First-principles data

rev-vdW-DF2 gives adsorbed Rh(acac)3 → adsorbed Rh(CH3C(O)CHC(CH2)O)(acac)2 + adsorbed H on Rh(211) pre-covered by H at 10.1 nm⁻² (1.78 nm² cell, acac: acetylacetonate) a r(C···H) of the scissile bond in the transition structure of 1.42 Å, a modulus of the imaginary harmonic frequency of the transition structure on a rigid slab of 701 cm-1, a net adsorbate charge at the transition state from Bader analysis of 0.05 e and an E_ZPE(TS) − E_ZPE(IS) of -0.15 eV.
rev-vdW-DF2 predicts that *CH3OH → *CH2OH + *H on CH2CHCH2*-precovered Ir(111), 2.9 CH2CHCH2* nm⁻² (1.03 nm² surface supercell) has a r(C···H) of the scissile bond in the transition structure of 1.52 Å, a modulus of the imaginary harmonic frequency of the transition structure on a rigid slab of 789 cm-1, a net adsorbate charge at the transition state from Bader analysis of 0.01 e and an E_ZPE(TS) − E_ZPE(IS) of -0.14 eV.
rev-vdW-DF2 gives the reaction Ru(C2H5)Cp(CO)2* → Ru(C2H4)Cp(CO)2* + H* on Ru(10-15) precovered with 4.1 C2H5 per nm² (1.69 nm² cell) a r(C···H) of the scissile bond in the transition structure of 1.53 Å, a modulus of the imaginary harmonic frequency of the transition structure on a rigid slab of 814 cm-1, a net adsorbate charge at the transition state from Bader analysis of -1.05 e and an E_ZPE(TS) − E_ZPE(IS) of -0.10 eV.
rev-vdW-DF2 gives the dissociation of adsorbed CH3C(C)C(CH)CH3 into adsorbed CH3C(C)C(C)CH3 and H on the Al/Ru-terminated RuAl(110) surface a r(C···H) of the scissile bond in the transition structure of 1.54 Å, a modulus of the imaginary harmonic frequency of the transition structure on a rigid slab of 771 cm-1, a net adsorbate charge at the transition state from Bader analysis of -1.46 e and an E_ZPE(TS) − E_ZPE(IS) of -0.11 eV.
rev-vdW-DF2 predicts that the reaction CH3NH* → CH2NH* + H* on Al/Cu-terminated θ-CuAl2(101) has a r(C···H) of the scissile bond in the transition structure of 1.75 Å, a modulus of the imaginary harmonic frequency of the transition structure on a rigid slab of 671 cm-1, a net adsorbate charge at the transition state from Bader analysis of -0.79 e and an E_ZPE(TS) − E_ZPE(IS) of -0.19 eV.
rev-vdW-DF2 predicts that the reaction MoCp2Cl2* → Mo(cyclo[CCHCHCHCH])CpCl2* + H* on Mo(110) precovered with 6.8 Cl per nm² (1.75 nm² surface supercell) has a r(C···H) of the scissile bond in the transition structure of 1.22 Å, a modulus of the imaginary harmonic frequency of the transition structure on a rigid slab of 118 cm-1, a net adsorbate charge at the transition state from Bader analysis of -0.29 e and an E_ZPE(TS) − E_ZPE(IS) of -0.11 eV.